the elementary step SiCl₂CH₃* + * → CH₃* + SiCl₂* on Mo(110) was studied in rev-vdW-DF2 (remark: this method missed its lab check; the barrier may be far too high, as the path may not begin at the reactant's lowest pose; further bonds break past the saddle), where its energy barrier for the surface reaction from the adsorbed initial state equals 2.47 eV.

the gas-phase reaction ScCl3(PMe3) → ScCl3 + PMe3 was studied in a collision-limit estimate on r²SCAN-D4//PBE0-D3(BJ) (remark: not checked against measurements), where its common logarithm of an upper bound on the high-pressure-limit rate constant in s⁻¹ at 200 °C equals 1.3, its common logarithm of an upper bound on the high-pressure-limit rate constant in s⁻¹ at 300 °C equals 4.3 and its common logarithm of an upper bound on the high-pressure-limit rate constant in s⁻¹ at 400 °C equals 6.4.

the reaction Ti(NH3)Cl2* → Ti(NH3)Cl* + Cl* on N/Ti-terminated TiN(100) was studied in rev-vdW-DF2 (remark: this method puts whole depositions too far uphill), where its reaction energy E_rxn, non-interacting separate adsorbates equals 1.18 eV.

Within rev-vdW-DF2, a 3-layer MoS₂ slab in the AbA-CaC-AcA stacking configuration (sites lettered from the bottom, anions in capitals) (remark: not checked against measurements) is found to have an Ev vs. top-surface vacuum level of -5.587 eV and an EC − E_vac,top of -4.525 eV.

Within r²SCAN+rVV10, a gain peak (mostly the scissor of NH2 bonded to Si) in the infrared difference spectrum (after less before, reacting groups only, field normal to the surface, 20 cm-1 line width) of the step N-H* + HfCp(NMe2)3 → N-Hf(C5H5)(NMe2)2* + HNMe2 on β-Si3N4(0001) with 6.0 NH2 and 6.0 NH per nm² (1.5 nm² cell) (remark: such values missed their lab check in r2SCAN+rVV10; the product may have lower forms) is found to have a harmonic wavenumber of 1553 cm⁻¹.

Chlorine replacing oxygen in tetragonal zirconium(IV) oxide (with the pure elements as reservoirs) was studied in rev-vdW-DF2 with HSE06 band edges (remark: not checked against measurements), where its formation energy (EF = Eg/2) equals 3.83 eV and its favored charge state for the Fermi level at the gap center equals 1 e.

Within ωB97M-V//ωB97X-D3(BJ), gaseous CoI(CO)2 (name: dicarbonyliodocobalt) (remark: spin-contaminated; lacks the spin-orbit correction) is found to have an I 5p contribution to the orbital from which the electron is removed in vertical ionisation of 83 %, a Co 3d contribution to the orbital from which the electron is removed in vertical ionisation of 13 % and an RMS radius of the vertically ionized orbital of 1.7 Å.

Within ωB97M-V/SMD//B3LYP-D4 with 12 explicit outer waters, the aqueous equilibrium [MoO3(OH)]⁻ + C2H2O4 ⇌ [MoO2(C2O4)(OH)(H2O)]⁻ (ligand, in any protonation state: oxalate) (remark: not checked against measurements, and ωB97M-V/SMD's mean absolute error on binding constants is 1.8 log units) is found to have a log K at 25 °C of 6.3 and a ΔG°_rxn(25 °C) of -35.8 kJ/mol.

Antimony replacing boron in Al₇BN₈ [Cm] (an ordered alloy) was studied in r²SCAN with HSE06 band edges (remark: a further charge may be stable), where its most positive stable charge state equals 2 e and its lower limit of the stable charge states equals -2 e.

The reaction O-H* + (O)2Hf(C5H5)(NMe2)* → (O)3Hf(C5H5)* + HNMe2 (later ligand exchange; following O-H* + HfCp(NMe2)3 → O-Hf(C5H5)(NMe2)2* + HNMe2 and then O-H* + O-Hf(C5H5)(NMe2)2* → (O)2Hf(C5H5)(NMe2)* + HNMe2; the grafted Hf is bonded to three O of the surface) on hydroxylated monoclinic-phase HfO₂ (1̄11), OH site density 2.3 per nm² terminal plus 2.3 per nm² bridging (1.31 nm² cell) was studied in r²SCAN+rVV10, where its zero-point vibrational energy correction to the barrier height equals -0.13 eV and its zero-point correction to ΔE_rxn, to the separated products equals -0.05 eV.

Within r2SCAN, silicon dangling bond with two Si neighbors and one O neighbor, near the interface between Si(001) and SiO₂ (1.2 Å into the Si from interface 1, total charge 0, reaction: Si• + HF → Si-F + H) (remark: one path at one site in one model; the released atom ends up bonded, not free; not checked against measurements) is found to have an EIS relative to neutral DB + HF(g) of -0.34 eV, an EFS relative to neutral DB + HF(g) of -1.42 eV and a ΔE(∞), reactants and products each at infinite separation of -0.32 eV.

Within rev-vdW-DF2 with HSE06 band edges, iridium replacing tantalum in B-ditantalum pentoxide (with the pure elements as reservoirs) (remark: not checked against measurements) is found to have a formation energy (EF = Eg/2) of 8.68 eV and a favored charge state for the Fermi level at the gap center of -1 e.

Sb on Al's site in α-Al2O3 [R-3c] (charge +1, spin 1/2, about C3 symmetry, nucleus: Al with 6 O at 1.83 to 2.00 Å, 3.47 Å from the atom with the most spin, mean of 3 alike) was studied in HSE06 (remark: this charge is never the stable one; the isotropic part lacks core polarization), where its ²⁷Al isotropic hyperfine coupling constant equals -2.03 MHz and its axial part b of the aluminum-27 hyperfine interaction (A∥ = A_iso + 2b) equals 0.50 MHz.

The etch step (*O)3Si(OH) + HF(g) + H2O(g) → (*O)2SiF(OH) + *OH + H2O(g) (HF breaking the Si-O back bond, with H2O as the proton's relay) on amorphous SiO2 with 1.4 free OH per nm² (at the Si that starts bonded to O at 1.62, O at 1.63, O at 1.65 and O at 1.66 Å, whose 1.66 Å bond breaks, 1.45 nm² cell) was studied in r²SCAN+rVV10 (remark: this method missed its lab check on barriers; one patch of a glass that a learned potential made; one site of one small amorphous model; the surface is metastable, as it has a lower form), where its transition state energy ETS referenced to the free reactants equals -0.78 eV and its reverse activation barrier with respect to the adsorbed final state equals 2.01 eV.

Within r2SCAN, the Σ33 (441)[1-10] symmetric tilt grain boundary in fcc Cu (remark: a lower structure may exist; may depend on the cell's size) is found to have a radius of the largest interstitial hole, to the nearest nucleus of 2.03 Å.

Within ωB97M-V//ωB97X-D3(BJ), gaseous RuI (name: ruthenium monoiodide) (remark: not checked against measurements) is found to have an IE_v of 8.00 eV, an adiabatic IE of 7.99 eV and an EA_adiab of 1.45 eV.